Simulation summary

A sheet of InGeTe3 in P-31m (1 layer) was studied in HSE06+D3(BJ), where its E$_{vac}$ − E$_{CBM}$ equals 4.11 eV.

Within HSEsol, a (100)-oriented TlInF$_3$ surface in I4/mmm (slab thickness = 4.3 Å) is found to have an E$_{vac}$ − E$_{CBM}$ of 2.55 eV.

Within DFT (r2SCAN), a (11$\bar{2}$0)-oriented RbLaSe$_2$ surface in R$\bar{3}$m (slab thickness = 13.2 Å) is found to have an E$_{vac}$ − E$_{CBM}$ of 2.04 eV.

a (010)-oriented SrAuSbTe$_3$ surface in P2$_1$/m (slab thickness = 6.6 Å) was studied in DFT (PBEsol), where its E$_{vac}$ − E$_{CBM}$ equals 3.79 eV.

a (001)-oriented LaSe$_2$ surface in P2$_1$/c (slab thickness = 4.2 Å) was studied in DFT (PBEsol), where its E$_{vac}$ − E$_{CBM}$ equals 3.89 eV.

Within HSEsol, Vac$_{\mathrm{O}}$[0] (next to 2 Pt and 1 Sn) in a sheet of SnPtO$_4$ (36 atoms per supercell) (remark: doubtful) is found to have an E$_{vac}$ − E$_{CBM}$ of 5.73 eV.

a (001)-oriented Ba$_2$GeO$_4$ surface in I4/mmm (slab thickness = 19.4 Å) was studied in MS-PBEl, where its E$_{vac}$ − E$_{CBM}$ equals 0.67 eV.

The (010) surface of LiMnF4 in P21/c (9.3 Å film) was studied in DFT (PBEsol), where its E$_{vac}$ − E$_{CBM}$ equals 5.61 eV.

Within HISS, a (100)-oriented MgZn$_2$Te$_3$ surface in I$\bar{4}$m2 (slab thickness = 4.4 Å) is found to have an E$_{vac}$ − E$_{CBM}$ of 2.83 eV.

a (010)-oriented K$_2$AuAgO$_4$ surface in Amm2 (slab thickness = 10.7 Å) was studied in DFT (r2SCAN), where its E$_{vac}$ − E$_{CBM}$ equals 3.74 eV.

S$_{\mathrm{Cl}}$ in a sheet of CoO$_8$Cl$_2$ (1 out of 6) was studied in DFT (r2SCAN) (remark: doubtful), where its E$_{vac}$ − E$_{CBM}$ equals 7.59 eV.

Within DFT (PBEsol), a 2D sheet of ScOCl is found to have an E$_{vac}$ − E$_{CBM}$ of 4.03 eV.